CsSnClIBr (space group P4/mmm), 2:2 superlattice / GGA-PBE / electron effective mass m* 0.12 m_e
intermetallic AgAu (space group P3m1), 2:2 superlattice / GGA-PBE (remark: doubtful) / near-Fermi-level density of states (DOS, window half-width ≈ 0.4 eV) 0.272 states/eV per atom